Calculated properties

Task: estimate the PBE result for the (001) surface of Y2HfO5 (Cmcm) (5.4 Å film).
Answer: mean distance to the closest neighbouring atom 2.074 angstrom, film thickness measured between the outermost atomic centers 3.565 angstrom and shortest interatomic distance 1.985 angstrom

Q: What does PBE give for the (110) surface of IrPtAl2 (P4/mmm) (8.2 Å film)?
A: The mean distance to the closest neighbouring atom is 2.604 angstrom, the film thickness measured between the outermost atomic centers is 6.342 angstrom and the shortest interatomic distance is 2.545 angstrom.

Task: estimate the r2SCAN result for a (11-20)-oriented surface of CuPt-ordered GaAlAs2 (R3m, No. 160) (t_film = 8.0 Å).
Answer: mean distance to the closest neighbouring atom 2.432 angstrom, film thickness measured between the outermost atomic centers 6.508 angstrom and shortest interatomic distance 2.419 angstrom

Q: What does PBE+D3(BJ) give for an ultrathin sheet of Bi4SeS5 (Pm, No. 6) (1 monolayer)?
A: The mean distance to the closest neighbouring atom is 2.785 angstrom, the vertical distance between the top and bottom atoms is 6.789 angstrom, the unit cell dimension a is 4.019 angstrom and the lattice parameter b is 6.961 angstrom.

Task: estimate the PBE result for the (110) surface of Na2ClF (P4/mmm) (8.0 Å film).
Answer: mean distance to the closest neighbouring atom 2.474 angstrom, film thickness measured between the outermost atomic centers 5.859 angstrom and shortest interatomic distance 2.269 angstrom

Q: What does PBEsol give for a (001)-oriented surface of CuAl4 (I4/m, No. 87) (t_film = 3.9 Å)?
A: The mean distance to the closest neighbouring atom is 2.572 angstrom, the film thickness measured between the outermost atomic centers is 2.122 angstrom and the shortest interatomic distance is 2.572 angstrom.

Q: What does PBEsol give for a (10-10)-oriented surface of Li2HfF6 (lithium hexafluorohafnate) (P-31m, No. 162) (t_film = 8.6 Å)?
A: The mean distance to the closest neighbouring atom is 1.945 angstrom, the film thickness measured between the outermost atomic centers is 7.130 angstrom and the shortest interatomic distance is 1.874 angstrom.

Q: What does PBEsol give for the (010) surface of ScInN2 (Pmmn) (4.6 Å film)?
A: The mean distance to the closest neighbouring atom is 2.202 angstrom, the film thickness measured between the outermost atomic centers is 2.412 angstrom and the shortest interatomic distance is 2.130 angstrom.

Task: estimate the PBE result for a (100)-oriented surface of Ga4AlP5 (I-4, No. 82) (t_film = 13.1 Å).
Answer: mean distance to the closest neighbouring atom 2.383 angstrom, film thickness measured between the outermost atomic centers 13.31 angstrom and shortest interatomic distance 2.285 angstrom

Task: estimate the LDA result for a (110)-oriented surface of MnCoNi2 (Pmmm, No. 47) (t_film = 3.9 Å) (remark: not the ground state).
Answer: mean distance to the closest neighbouring atom 2.358 angstrom, film thickness measured between the outermost atomic centers 2.156 angstrom and shortest interatomic distance 2.340 angstrom

Q: What does PBEsol give for a (111)-oriented surface of CaF2-type nickel disilicide (t_film = 9.3 Å)?
A: The mean distance to the closest neighbouring atom is 2.306 angstrom, the film thickness measured between the outermost atomic centers is 7.513 angstrom and the shortest interatomic distance is 2.295 angstrom.

Q: What does PBE give for a (11-20)-oriented surface of NiPt (R-3m, No. 166) (t_film = 8.1 Å)?
A: The mean distance to the closest neighbouring atom is 2.553 angstrom, the film thickness measured between the outermost atomic centers is 6.698 angstrom and the shortest interatomic distance is 2.485 angstrom.

Q: What does PBE+D3(BJ) give for an ultrathin sheet of NbSe2 (niobium diselenide) (P63/mmc, No. 194) (1 monolayer)?
A: The mean distance to the closest neighbouring atom is 2.599 angstrom, the vertical distance between the top and bottom atoms is 3.367 angstrom and the unit cell dimension a is 3.429 angstrom.

Task: estimate the PBEsol result for a (11-20)-oriented surface of MgCdZn2S4 (R3m, No. 160) (t_film = 9.8 Å).
Answer: mean distance to the closest neighbouring atom 2.329 angstrom, film thickness measured between the outermost atomic centers 8.554 angstrom and shortest interatomic distance 2.238 angstrom

Q: What does LDA give for the (11-20) surface of β-Nb2N (P-31m) (7.8 Å film)?
A: The mean distance to the closest neighbouring atom is 2.085 angstrom, the film thickness measured between the outermost atomic centers is 6.513 angstrom and the shortest interatomic distance is 2.051 angstrom.

Task: estimate the r2SCAN result for a (110)-oriented surface of α-copper indium diselenide (t_film = 8.2 Å).
Answer: mean distance to the closest neighbouring atom 2.417 angstrom, film thickness measured between the outermost atomic centers 6.686 angstrom and shortest interatomic distance 2.321 angstrom